Task: estimate the r2SCAN meta-GGA result for a free-standing (001) nanofilm (thickness 1.83 nm) of ZrSi₂ (Cmcm) (10 atomic layers).
Answer: density of states at the Fermi level 0.276 states/(eV atom)

Q: What does r2SCAN meta-GGA give for a free-standing (101̄0) nanofilm (thickness 2.99 nm) of Pt₂Al₃ (P3̄m1) (25 atomic layers, both faces Al-terminated)?
A: The density of states at the Fermi level is 0.147 states/(eV atom).

Task: estimate the r2SCAN meta-GGA result for a free-standing (110) nanofilm (thickness 5.06 nm) of NiAl (Pm3̄m) (25 atomic layers).
Answer: density of states at the Fermi level 0.402 states/(eV atom)

Q: What does GGA-PBEsol give for V randomly substituted for Ir in Ir (Fm3̄m) (12.0 per 100 lattice sites)?
A: The density of states at the Fermi level is 0.85 states/(eV atom).